{"formula": "a-Ga2O3", "case": "O atom (neighbours Ga at 1.90 Å (which has 4 O), Ga at 1.91 Å (4 O), Ga at 1.96 Å (5 O); 2.48 Å from the defect) at an O vacancy (charge +2; the missing O was bonded to 3 Ga; nearest metals Ga at 2.3 Å, Ga at 2.4 Å, Ga at 2.7 Å, Ga at 3.0 Å and Ga at 3.3 Å)", "xc": "HSE06 ΔSCF on r2SCAN geometries", "remark": "not checked against measurements; a learned potential made the glass; without the cell's charged background, about 0.2 eV higher per unit of positive charge", "core-level O 1s binding-energy shift (relative to its element's mean in the defect-free film) [eV]": 0.56}
{"formula": "clean Si-Co-Si trilayer-terminated CoSi2(111)", "case": "O atom (bonded to H and Si, and to Si of the surface) of intact adsorbed SiMe3(OH), adsorbate coverage of 0.91 per nm²", "xc": "PBEsol ΔSCF on r2SCAN+rVV10 geometries", "remark": "not checked against measurements", "core-level O 1s binding-energy shift (relative to O bonded to H and Si in gaseous SiMe3(OH), after adding the adsorbate-free surface's work function) [eV]": 0.31}